{"compound": "Ni(CH3CH(CH3)NCHCHNC(CH3)CH3)(iPr-dad) adsorbed on Ni/Si-terminated NiSi(111)", "system": "iPr-dad: 1,4-diisopropyl-1,4-diazabutadiene", "method": "rev-vdW-DF2", "Ni-C bond length of the adsorbed species [Å]": 2.12, "Ni-N bond length of the adsorbed species [Å]": 2.00}